According to r2SCAN+rVV10, tetragonal cadmium diarsenide (space group I4₁22) has a κ_L/κ_L,bulk for 50 nm grains at 300 K (r2SCAN+vdW) of 50 %.